Simulation summary

Compound & System & Method & Remark & Result \\
\hline
clean cobalt (0001) surface & reaction HfCl4 → HfCl3* + Cl* at a full inhibitor layer of acetylacetone (enol) (bound by Hacac → C5H7O2* + ½ H2; 2.7 per nm²), less one molecule per cell,, 1.47 nm² periodic slab model & rev-vdW-DF2//r2SCAN+rVV10 & not checked against measurements; from a constrained structure, not a true saddle & transition-state level, with the zero of energy at the separated reactants -1.53 eV; reaction barrier from the adsorbed state 0.44 eV; change in transition-state energy due to the inhibitor (inhibited − uninhibited, most favorable site on each) 0.21 eV \\
amorphous SiO2 with 4.1 OH per nm² & reaction Ru(chd)(CO)3 → Ru(chd)(CO)2* + CO (Ru(chd)(CO)3 = tricarbonyl(1,3-cyclohexadiene)ruthenium) at a full inhibitor layer of acetic acid (bound by AcOH + OH* → C2H3O2* + H2O; 3.4 per nm²), 1.45 nm² cell & HSE06-D3(BJ)//r2SCAN+rVV10 & not checked against measurements; one patch of a glass that a learned potential made; the slab has a lower form & transition-state level, with the zero of energy at the separated reactants 0.89 eV; reaction barrier from the adsorbed state 1.64 eV; change in transition-state energy due to the inhibitor (inhibited − uninhibited, most favorable site on each) 0.10 eV; ΔE_r for forming the adsorbed products from the non-interacting reactants 0.68 eV; ΔE_rxn (separated reactants → separated products) 0.97 eV \\
bare Ru(0001) & reaction Ru(tmm)(CO)3 → C7H5O3Ru* + H* (by C-H scission; Ru(tmm)(CO)3 = tricarbonyl(trimethylenemethane)ruthenium) at a full inhibitor layer of hexanethiol (bound by HexSH → C6H13S* + ½ H2; 5.7 per nm²), 1.57 nm² cell & r2SCAN+rVV10 & not checked against measurements; from a constrained structure, not a true saddle; the inhibitors move aside, over an unknown barrier & transition-state level, with the zero of energy at the separated reactants 3.37 eV; reaction barrier from the adsorbed state 3.69 eV; change in transition-state energy due to the inhibitor (inhibited − uninhibited, most favorable site on each) 7.00 eV \\
amorphous Ta2O5 with 4.7×10¹⁴ OH/cm² & reaction O-H* + MoO2Cl2 → O-MoO2Cl* + HCl at a full inhibitor layer of ethanol (bound by EtOH + OH* → C2H5O* + H2O; 4.7 per nm²), less one molecule per cell,, 1.27 nm² periodic slab model & r2SCAN+rVV10 & not checked against measurements; from a constrained structure, not a true saddle; one patch of a glass that a learned potential made; the products lie above the transition state; the slab has a lower form & transition-state level, with the zero of energy at the separated reactants -0.74 eV; change in transition-state energy due to the inhibitor (inhibited − uninhibited, most favorable site on each) 0.51 eV \\
amorphous Al2O3 with 7.2×10¹⁴ OH/cm² & reaction [C4H4N]* + MoO2Cl2 → Cl* + [C4H4N]MoO2Cl at a full inhibitor layer of pyrrole (bound by pyrrole + OH* → C4H4N* + H2O; 2.7 per nm²), 1.11 nm² periodic slab model & optB88-vdW//r2SCAN+rVV10 & not checked against measurements; one patch of a glass that a learned potential made; the slab has a lower form & transition-state level, with the zero of energy at the separated reactants 0.15 eV; reaction barrier from the adsorbed state 1.31 eV; ΔE_rxn (separated reactants → separated products) 0.34 eV \\
bare Mo(110) & reaction [C4H7O]* + Mo(NtBu)2(NMe2)2 → NMe2* + [C4H7O]Mo(NtBu)2(NMe2)* (Mo(NtBu)2(NMe2)2 = bis(tert-butylimido)bis(dimethylamido)molybdenum) at a full inhibitor layer of butanal (bound by butanal → C4H7O* + ½ H2; 5.9 per nm²), less one molecule per cell,, 1.54 nm² cell & rev-vdW-DF2//r2SCAN+rVV10 & not checked against measurements; from a constrained structure, not a true saddle & transition-state level, with the zero of energy at the separated reactants 5.24 eV; reaction barrier from the adsorbed state 5.88 eV \\
pristine TiN(100) & reaction HfCl4 → HfCl4* (between the inhibitors) at a full inhibitor layer of ethanol (bound by EtOH → C2H5O* + ½ H2; 6.7 per nm²), less one molecule per cell,, 1.78 nm² periodic slab model & rev-vdW-DF2//r2SCAN+rVV10 & not checked against measurements; the top may be a constrained point on the way into the layer & transition-state level, with the zero of energy at the separated reactants -0.19 eV; reaction barrier from the adsorbed state 0.26 eV \\
pristine C54-TiSi2(001) & reaction MoCl5 → MoCl4* + Cl* at a full inhibitor layer of aniline (bound by aniline → C6H6N* + H*; 4.5 per nm²), less one molecule per cell,, 1.57 nm² periodic slab model & rev-vdW-DF2//r2SCAN+rVV10 & not checked against measurements; from a constrained structure, not a true saddle; the inhibitors move aside, over an unknown barrier; the slab has a lower form & transition-state level, with the zero of energy at the separated reactants -2.10 eV; reaction barrier from the adsorbed state -0.12 eV; change in transition-state energy due to the inhibitor (inhibited − uninhibited, most favorable site on each) 4.70 eV \\
clean tungsten (110) surface & reaction Hf(OtBu)4 → C16H35HfO4* + H* (by C-H scission; Hf(OtBu)4 = tetrakis(tert-butoxo)hafnium) at a full inhibitor layer of trimethoxy(propyl)silane (bound by Si(nPr)(OMe)3 → SiC5H13O2* + CH2O* + ½ H2; 2.0 per nm²), 1.48 nm² periodic slab model & rev-vdW-DF2//r2SCAN+rVV10 & not checked against measurements; an unconfirmed saddle; the inhibitors move aside, over an unknown barrier & transition-state level, with the zero of energy at the separated reactants 1.22 eV; reaction barrier from the adsorbed state 2.12 eV; change in transition-state energy due to the inhibitor (inhibited − uninhibited, most favorable site on each) 3.44 eV \\
Si-rich a-SiN:H with 13 at.% H (Si52N56H16 model) & reaction Si-N + NH3 → Si-NH2 + H-N of one molecule with one Si-N bond, one site selected for a low TS, d(Si–N) = 1.78 Å, neighbors: 3 N + 1 Si (attacked Si), 3 Si (leaving N), ∠Si–N–Si = 103°, 113° from this bond & r2SCAN+rVV10 & barely checked against measurements; the glass is a bond-switching model; probably about 0.2 eV too low, to judge by coupled cluster on molecules & TS energy (relative to the isolated molecule and bare glass) 0.00 eV; energy barrier relative to the most stable pre-reaction complex at the bond 0.96 eV \\
amorphous Si2N2O surface terminated with 1.7 NH2, 3.4 OH and 3.4 NH groups per nm² & reaction O-H* + HfCl4 → O-HfCl3* + HCl, 1.18 nm² periodic slab model & r2SCAN+rVV10 & this method missed its lab check on barriers; its edge-sharing tetrahedra may be unusually reactive; one patch of a glass that a learned potential made; the saddle may be that of another motion; the slab has a lower form & transition-state level, with the zero of energy at the separated reactants -0.90 eV \\
amorphous organosilicate dielectric (SiCOH) containing one -CH3 group per silicon atom (simulated as Si22C22O33H66) & reaction Si-CH3 + NH3 → Si-NH2 + CH4 of one molecule with one Si-CH3 bond, for one 1.84 Å Si–C bond selected for low transition-state energy, attacked Si coordinated by 3 O and 1 C, leaving C by 3 H and 1 Si, at 111°, 111° and 112° to the breaking bond & rev-vdW-DF2 on r2SCAN+rVV10 geometries & barely checked against measurements; the glass is a bond-switching model; probably about 0.2 eV too low, to judge by coupled cluster on molecules & TS energy (relative to the isolated molecule and bare glass) 1.62 eV; energy barrier relative to the most stable pre-reaction complex at the bond 1.86 eV \\
amorphous HfO2 with 6.7×10¹⁴ OH/cm² & reaction Hf(NEtMe)4 → HfC12H32N4(H)* (in which the surface's O-H bond parts, with what it took from the surface in brackets; Hf(NEtMe)4 = tetrakis(ethylmethylamido)hafnium) at a full inhibitor layer of trimethoxy(propyl)silane (bound by Si(nPr)(OMe)3 + H* → SiC5H13O2* + CH4O; 2.5 per nm²), less one molecule per cell,, 1.19 nm² periodic slab model & HSE06-D3(BJ)//r2SCAN+rVV10 & not checked against measurements; one patch of a glass that a learned potential made & transition-state level, with the zero of energy at the separated reactants -0.56 eV; change in transition-state energy due to the inhibitor (inhibited − uninhibited, most favorable site on each) 1.19 eV; ΔE_r for forming the adsorbed products from the non-interacting reactants -0.80 eV \\
amorphous SiOCN with 11 at.% H (Si40O40N18C10H14 model) & reaction Si-O + H2 → Si-H + H-O of one molecule with one Si-O bond, at one 1.68 Å bond picked for a low transition state, with the attacked Si bonded to 2 O, 1 N and 1 C, and the leaving O to 2 Si at an angle of 153° to the bond & r2SCAN+rVV10 & barely checked against measurements; the glass is a bond-switching model; probably about 0.2 eV too low, to judge by coupled cluster on molecules & TS energy (relative to the isolated molecule and bare glass) 1.71 eV; energy barrier relative to the most stable pre-reaction complex at the bond 1.83 eV \\
amorphous-phase HfSiO4 & reaction Si-O + H2 → Si-H + H-O of one molecule with one Si-O bond, averaged over 3 representative bonds & r2SCAN+rVV10 & barely checked against measurements; a learned potential made the glass; probably about 0.2 eV too low, to judge by coupled cluster on molecules; the search is unsure in glasses with a metal; at some sites the attacked bond doesn't fully break; at some sites a higher saddle may lie on the way & TS energy (relative to the isolated molecule and bare glass) 2.56 eV; energy barrier relative to the most stable pre-reaction complex at the bond 2.63 eV \\
amorphous Si3N4 with 4.3 NH2 and 4.3 NH per nm² & reaction N-[C3H7Cl2Si]* + HfCp(NMe2)3 → N-Hf(C5H5)(NMe2)2* + [C3H7Cl2Si]NMe2 (HfCp(NMe2)3 = (cyclopentadienyl)tris(dimethylamido)hafnium) at a full inhibitor layer of trichloro(propyl)silane (bound by Si(nPr)Cl3 + H* → SiC3H7Cl2* + HCl; 2.6 per nm²), less one molecule per cell,, 1.16 nm² cell & r2SCAN+rVV10 & not checked against measurements; from a constrained structure, not a true saddle; its edge-sharing tetrahedra may be unusually reactive; one patch of a glass that a learned potential made; the slab has a lower form & transition-state level, with the zero of energy at the separated reactants 3.01 eV; reaction barrier from the adsorbed state 3.73 eV \\